DFT (r2SCAN) gives an In atom (bonded to 6 O; 3.53 Å from the defect) (the lower in shift of 2 such) at an O vacancy with one H 2.7 Å away (charge -1; as H on metal; the missing O was bonded to 1 In, 1 Ga and 1 Zn; the metals nearest to the vacant site are In at 1.3 Å, Ga at 1.6 Å, Zn at 2.7 Å, In at 3.1 Å and Ga at 3.4 Å) in InGaZnO₄ (amorphous, quench rate = 270 K/ps) (remark: not checked against measurements; a learned potential made the glass; metals trap two of the electrons, and in HSE06 such forms are almost never as stable as charge +1; without the cell's charged background, about 0.2 eV higher per unit of positive charge; with the core hole its sign may differ) an initial-state In 1s binding-energy shift (relative to its element's mean in the defect-free film) of 0.27 eV and an initial-state In 1s binding-energy shift (relative to the same atom without the defect) of -0.35 eV. r²SCAN+rVV10 predicts that initially bare Si(100), with buckled dimers (p(2×2)), after adsorbing 5.1 I per nm² (1.18 nm² cell) (remark: from a provisional projection) has a mean ICOHP of the intact back bonds to Si before the modification (surface Si bonded to 1 I of the added atoms) of -5.59 eV and a mean ICOHP of the intact back bonds to Si after the modification (surface Si bonded to 1 I of the added atoms) of -5.23 eV. PBE0-D3(BJ)//ωB97X-D3(BJ) predicts that the gas-phase oxidative addition NbCp(CO)3 + SiH2Cl2 → NbH(SiHCl2)Cp(CO)3 (remark: the same calculation in ωB97M-V missed its lab check on activation energies) has a transition-state enthalpy at 298 K (relative to the separated reactants, singlet path, step 2 of 2) of -111.8 kJ/mol. DFT (r2SCAN) predicts that bulk GaAs (F-43m) in which 1.56% of the gallium sites are occupied by lead (impurity density 3.4×10²⁰ cm⁻³) (neutral dopants in a periodic supercell, undoped r2SCAN lattice parameters) has a mean linear lattice strain if the cell were freed of 0.260 % and a linear lattice strain per dopant density of 7.59 Å³. r²SCAN on HSE06 geometries predicts that Hf-site Ca complexed with Hf-site Nb in monoclinic HfO₂ (space group P2₁/c) (charge -2, spin 1/2, about C1 symmetry, nucleus: O with 1 Hf at 1.98 Å, 1 Nb at 1.99 Å and 1 Ca at 2.33 Å, 1.99 Å from the atom with the most spin) (remark: the sign means little, as η is near 1) has a quadrupole coupling eQVzz/h of ¹⁷O of 1.87 MHz. hybrid DFT (HSE06) predicts that Si-site Be complexed with Si-site Sc in 4H-SiC (4H polytype, charge 0, spin 1/2, on the quasi-cubic site of Si and the quasi-cubic site of Si, about C1 symmetry, nucleus: Sc with 5 C at 2.12 to 2.91 Å, part of the defect, 3.79 Å from the atom with the most spin) (remark: transition-metal guests' couplings missed their lab check) has an isotropic ⁴⁵Sc hyperfine coupling a of 17.8 MHz and an axial ⁴⁵Sc hyperfine coupling b (A∥ = a + 2b) of 10.7 MHz. PBEsol on r²SCAN geometries gives O-site Au in IrO₂ (space group P4₂/mnm) (chemical-potential range limited by precipitation of the pure elements or by vacancies forming spontaneously, without other compounds as competing phases) (remark: not checked against measurements) a solution energy (Ir-rich, Au from bulk Au) of 5.87 eV and a solution energy (O-rich, Au from bulk Au) of 7.19 eV. RPBE on rescaled r²SCAN geometries gives interstitial P in ZrSi2 (space group Cmcm) (most stable site, P taken from P2 gas) (remark: not checked against measurements) a solution energy (without zero-point energy) of 2.23 eV and a solution energy (with zero-point energy from r2SCAN) of 2.26 eV. DLPNO-CCSD(T)/CBS//B3LYP-D4 plus ωB97M-V/SMD solvation gives the aqueous cleavage of the Si-B bond of SiH2(OH)-BH3⁻ (a cluster model of boron-doped silicon) by acid hydrolysis with H3O⁺ (3 more waters included explicitly, 1 mol dm⁻³ etchant, proceeds directly with no adduct) (remark: this method missed its lab check; probably too high, as the hydronium must stay beside the bond) a Gibbs energy of the reactant complex relative to the separated reactants (25 °C) of 20.9 kJ/mol, a Gibbs energy of the first transition state relative to the separated reactants (H transfer, 25 °C) of 67.4 kJ/mol, a Gibbs energy of the intermediate relative to the separated reactants (with the bond whole, 25 °C) of -2.5 kJ/mol, a Gibbs energy of the second transition state relative to the separated reactants (Si-O forms and Si-B breaks, 25 °C) of 7.4 kJ/mol and a Gibbs energy of the product complex relative to the separated reactants (25 °C) of -60.4 kJ/mol. PBE0-D3(BJ) on r²SCAN+rVV10 geometries predicts that the reaction La-O + HBr → La-Br + H-O of one molecule with one La-O bond in amorphous-phase LaAlO₃ (a single bond of length 2.79 Å selected for low TS energy, target La bound to 6 O, departing O bound to 4 La at 87°, 127° and 130° from the bond) (remark: a learned potential made the glass) has a calculated gap of the cell at Γ (before the molecule comes) of 6.04 eV. hybrid DFT (HSE06) predicts that polar orthorhombic (Pca21) Hf0.5Zr0.5O2 with Ga on 3.12% of the cation sites, Sc on 3.12% of the cation sites and compensating vacancies on 1.56% of the O sites (stress-free, one quasi-random Hf15Zr15GaScO63 cell) (remark: not checked against measurements) has a mean optical permittivity of 4.50. DD-PBE0 on HSE06 geometries predicts that Ti-site Al complexed with O-site F in rutile TiO₂ (charge +1, spin 1/2, about C1 symmetry, nucleus: Ti with 6 O at 1.86 to 2.16 Å, 2.16 Å from the atom with the most spin) has an isotropic ⁴⁷Ti hyperfine coupling a of 2.53 MHz, an axial ⁴⁷Ti hyperfine coupling b (A∥ = a + 2b) of -0.17 MHz, a quadrupole coupling eQVzz/h of ⁴⁷Ti of -18.9 MHz and a net spin on the atom (in its Voronoi cell) of -0.020 electrons. hybrid DFT (HSE06) gives a Si dangling bond (backed by two Si and one Ge, a centre of the Pb family) with added S near the interface of SiO₂/Si₀.₇₅Ge₀.₂₅(001) strained to Si (0.9 angstroms inside the Si₀.₇₅Ge₀.₂₅ from interface 1) (remark: one site in one model; the site was built around H, so may be tight; a lower structure may be missing; not checked against measurements) a passivation reaction energy (negative if exothermic) exchanging atoms with orthorhombic S8 (Fermi level at mid-gap of Si0.75Ge0.25) of -0.71 eV and a passivation reaction energy (negative if exothermic) from H2S, releasing H2 (Fermi level at mid-gap of Si0.75Ge0.25) of -0.29 eV. ωB97X-D3(BJ) gives gaseous TaHCp2I2 a dipole moment of 8.08 D. DFT (LDA) gives an antiparallel bilayer of MgBr2 sliding from AbC AcB to AbC BaC stacking (sites lettered from the bottom, anions in capitals) (remark: not checked against measurements) a lattice constant (fixed at the lone layer's) of 3.756 Å, a change in the electrostatic potential step (vacuum above minus below) of -0.6 mV, a switchable 2D polarization (half the magnitude of the change in the vertical dipole per area) of 0.003 pC/m, a sliding barrier of 10.23 meV per unit cell, a sliding barrier per area of 0.838 meV/Å² and a peak interlayer shear stress of 198 MPa. r²SCAN ΔSCF predicts that In-site Cd complexed with In-site Si in InP (charge 0, atom: P with 1 Si at 2.26 Å, 2 In at 2.60 Å and 1 Cd at 2.61 Å, 2.3 Å from the defect) (remark: such values missed their lab check, which had only other elements; one k-point can split like atoms by about 0.3 eV) has a core-level P 2p binding-energy shift (relative to the perfect crystal) of 0.21 eV, an initial-state part of the P 2p shift (relative to the perfect crystal) of 0.14 eV and a final-state (screening) part of the P 2p shift (relative to the perfect crystal) of 0.07 eV. rev-vdW-DF2 predicts that the band of the umbrella of CH3 bonded to O (one mode per cell) at the reacting site before the step OMe* → H2C=O* + H* (earlier: OMe is adsorbed alone) on Ru(0001) (clean) (in-plane cell area of 1.0 nm²) (remark: not checked against measurements) has an infrared intensity (per cell, field normal to the surface) of 0.6 km/mol. r²SCAN on HSE06 geometries gives Sc on Ga's site next to a vacancy of Ga in wurtzite GaN (space group P63mc) (charge -2, spin 1/2, about C1 symmetry, nucleus: Sc with 4 N at 1.94 to 2.17 Å, part of the defect, 4.59 Å from the atom with the most spin) (remark: transition-metal guests' couplings missed their lab check) an isotropic ⁴⁵Sc hyperfine coupling a of -0.30 MHz and an axial ⁴⁵Sc hyperfine coupling b (A∥ = a + 2b) of -0.38 MHz. BEEF-vdW on rescaled rev-vdW-DF2 geometries predicts that O migration toward the interior of rhodium at its stepped (211) surface (θ_O = 9.9 nm⁻² (7 atoms/cell), least-bound atom, IS: lowest subsurface minimum at depth ≤ 2.15 Å, FS: lowest minimum at depth 2.15–4.3 Å, rest of the adlayer still adsorbed) (remark: not checked against measurements; metastable, as a structure with another adatom moved lies lower; a whole plane shifted sideways, so it may depend on the slab's size; a lower route may have been missed; not the effective barrier, as the route passes a lower minimum that would trap the atom) has an energy of the saddle point relative to the starting site (without zero-point energy) of 1.94 eV. RPBE//rev-vdW-DF2 gives N₂O* → N₂* + O* on acac-precovered Ir(111) (3.1 acac/nm²) (1.61 nm² cell, acac: acetylacetonate) (remark: the layer has a lower arrangement that the search missed; the search may have missed a lower arrangement of the layer; the clean surface's cell may differ in width) an energy of the transition state less that on the clean surface, both relative to the gas of 0.42 eV. DFT (r2SCAN) predicts that Y-site Ca complexed with Y-site Zr in cubic Y₂O₃ (space group Ia3̄) (charge state 0, on the Y site with 6 O neighbors at 2.28 Å and the Y site with 6 O neighbors at 2.25–2.33 Å) has a Bader charge of O (one atom 3.8 Å from the defect's centre) of -1.44 e, a Bader charge of O (mean over 2 atoms 3.9 Å from the defect's centre) of -1.46 e, a Bader charge of Y (mean over 2 atoms 4.6 Å from the defect's centre) of 2.20 e and a Bader charge of Y (one atom 5.2 Å from the defect's centre) of 2.20 e. PBEsol on HSE06 geometries gives Al-site Ga complexed with a native O interstitial in sapphire (Al₂O₃) (charge +1, spin 1/2, about C1 symmetry, nucleus: Al with 6 O at 1.80 to 2.03 Å, 2.77 Å from the atom with the most spin) (remark: the isotropic part lacks core polarization) an isotropic ²⁷Al hyperfine coupling a of 1.73 MHz and an axial ²⁷Al hyperfine coupling b (A∥ = a + 2b) of 1.16 MHz. r²SCAN+rVV10 gives a 4-atom Fe cluster on Co(0001) (lowest form found, unreacted with the surface) (remark: this method missed its lab check) a binding energy per atom against isolated adatoms (positive if bound) of 0.24 eV, an energy to detach one atom as an isolated adatom of 0.33 eV, an energy per atom relative to the bulk metal of 0.56 eV, a binding energy per atom against free atoms (positive if bound) of 4.33 eV and an energy to split into adsorbed clusters of 2 and 2 atoms of 0.68 eV. hybrid DFT (HSE06) predicts that Hf-site Rh in ordered Hf₀.₅Zr₀.₅O₂ (space group Cmmm) has an emission width at 300 K (electron capture at charge 0) of 0.64 eV. rev-vdW-DF2//r²SCAN+rVV10 predicts that GaMe3 adsorbed on α-cristobalite SiO2(101) with 4.9 Si-H per nm² (undissociated, 0.61 molecules/nm²) (remark: not checked against measurements) has an adsorption energy (negative if bound) of -0.38 eV. DD-r²SCAN gives Ga-site Ca complexed with a Ga-site vacancy in β-Ga₂O₃ (at Ga sites with 4 O neighbors (average 1.84 Å) and 6 O neighbors (average 2.00 Å), spin moment 0 μB in the -2 charge state and 1 μB in the -3 charge state, with the -2 charge state in a metastable structure) (remark: one charge is never the lowest (negative U); may be a broken-symmetry spin state; the pair isn't bound at some charges; an unsure charge correction; such values missed their lab check) a relaxation energy (charge -2, from the geometry of charge -3) of 1.34 eV, a Huang Rhys factor (charge -2, from the geometry of charge -3) of 32, an effective phonon energy (charge -2, along the -2/-3 configuration coordinate) of 37 meV, a relaxation energy (charge -3, from the geometry of charge -2) of 1.47 eV, a Huang Rhys factor (charge -3, from the geometry of charge -2) of 32 and an effective phonon energy (charge -3, along the -2/-3 configuration coordinate) of 41 meV. ωB97M-V/SMD//B3LYP-D4 gives the oxidation of the Si-Ge bond in the SiGe cluster model SiF₃-Ge(SiH₃)₃ by aqueous peracetic acid (3 additional explicit water molecules, 1 M etchant, stepwise oxidation, alternative to the lowest pathway found) (remark: this method missed its lab check; ωB97M-V's barriers for Ge and SiGe are far above those from measured etch rates) a Gibbs energy barrier at 25 °C (largest rise from the reactants or any minimum reached first) of 47.2 kJ/mol. DFT (r2SCAN) gives solute Sc atoms in W₂C (space group P3̄1m) (chemical-potential range limited by precipitation of the pure elements or by vacancies forming spontaneously, without other compounds as competing phases) (remark: this method missed its lab check) an equilibrium activation energy of diffusion by W vacancies, from its most stable site (W-rich) of 4.53 eV and an equilibrium activation energy of diffusion by W vacancies, from its most stable site (C-rich) of 4.49 eV. r²SCAN-D4/SMD//B3LYP-D4 predicts that the H₃PO₄-assisted Si-N hydrolysis step in aqueous etching of SiCN (modeled by the SiF₃-NHSi(CH₃)₃ cluster) (3 added explicit waters, c(etchant) = 1 mol/L, along the associative path) (remark: this method missed its lab check; the change with temperature is unreliable; ωB97M-V's Si-N barriers are far below those from measured etch rates) has a log10 of the Eyring rate per bond in s⁻¹ (80 °C, 1 mol/L of etchant) of 5.0 and a log10 of the Eyring rate per bond in s⁻¹ (160 °C, 1 mol/L of etchant) of 5.8. ωB97X-D3(BJ) predicts that the gas-phase silylation Mo(CH2CHCH2)Cp(CO)2 + Si2Cl6 → Mo(SiCl3)Cp(CO)2 + SiCl3CH2CHCH2 has a Mo-C distance (reacting bond in the first reactant) of 2.20 Å, a Mo-C Mayer bond order (reacting bond in the first reactant) of 1.98, a Hirshfeld charge on the Mo in the first reactant of 0.38 e, a Si-Si distance (reacting bond in the second reactant) of 2.31 Å, a Si-Si Mayer bond order (reacting bond in the second reactant) of 0.90 and a Hirshfeld charge on the Si at the reaction site in the second reactant of 0.24 e. DD-PBE0 on HSE06 geometries predicts that Al-site Ir in AlN (charge -2, spin 1, about C3v symmetry, nucleus: Al with 4 N at 1.82 to 1.91 Å, 3.48 Å from the atom with the most spin, mean of 3 alike) has a quadrupole coupling eQVzz/h of ²⁷Al of -5.67 MHz and a net spin on the atom (in its Voronoi cell) of 0.004 electrons. DFT (r2SCAN) predicts that Ti at the coincidence interface of Ir(111) with Ti(0001) (1.02 nm² of interface per solute atom, supercell with 16:13 surface cells, rotation angle 13.9°, in-plane strains in Ti of 2.7% and 2.7%) (remark: this method missed its lab check; an idealized interface, with no sites tried inside the Ti; the interface's composition is only metastable; the conductor would break within itself first) has a Rice-Wang change in the work of separation per solute atom (negative if embrittling) (solute on the Ti fracture surface) of 3.54 eV and a change in the work of separation per area (solute on the Ti fracture surface) of 0.55 J/m².